Computed values

We ran harmonic transition-state theory on rev-vdW-DF2 on the reaction Ru(Me-amd)2(CO)2* → Ru(CH3NC(CH3)NCH2)(Me-amd)(CO)2* + H* on Ru(10-15) precovered with 5.9 O per nm² (1.69 nm² cell, Me-amd: N,N'-dimethylacetamidinate) (remark: this method missed its lab check on clean surfaces' barriers; the layer rearranges into a higher form than its reference, and a lower one may exist; the search may have missed a lower arrangement of the layer; may be too fast, as any rise to the separated fragments isn't counted) and found that its base-10 logarithm of the forward reaction rate constant in s⁻¹ at 200 °C is 3.0, its base-10 logarithm of the forward reaction rate constant in s⁻¹ at 300 °C is 4.7, its base-10 logarithm of the forward reaction rate constant in s⁻¹ at 400 °C is 6.0 and its common logarithm of the reaction probability per surface collision from the gas phase at 300 °C, layer blocking not included is 0.0.
We ran rev-vdW-DF2 on r2SCAN+rVV10 geometries on one triplet O2 molecule in amorphous-phase As$_2$Se$_3$ (diffusion bottleneck in a single cell, its center 1.57 Å from the closest atom of the guest-free glass, closest contact d(O–As) = 2.91 Å) (remark: not checked against measurements; a learned potential made the glass; the search can miss sites where the gas takes an electron or reacts; one of the path's saddles is unconfirmed, so the barrier may be too low) and found that its permeation energy barrier ΔE$_{perm}$ (top of the easiest pathway through the glass, with the free gas as zero) is 0.56 eV and its energy barrier for diffusion along the easiest path through the glass (highest point minus lowest-energy site) is 0.79 eV.
We ran PBE0-D3(BJ)//ωB97X-D3(BJ) (ωB97X-V for some structures) on the product complex for the gas-phase ligand-exchange reaction WH$_2$Cl$_4$ + SiH$_4$ → WH$_3$Cl$_3$ + SiH$_3$Cl (singlet spin state) (remark: not checked against measurements) and found that its 298 K enthalpy referenced to the isolated reactants is -56.2 kJ/mol.
We ran HSE06 on interstitial hydrogen near the HfSiO$_4$/Si(001) heterointerface (0.2 Å into the amorphous HfSiO$_4$ film, measured from interface 1 (top (001) surface of Si in contact with HfSiO$_4$), bonds to Si: 1 at charge +1, 1 at charge -1) (remark: one site in one model; a metastable level; its rebonding leaves an atom further out short of a bond; its depth differs with its charge; this method missed its lab check; includes rebonding) and found that its 1D configuration coordinate offset ΔQ, charge states 0/-1 is 9.9 amu^½ Å.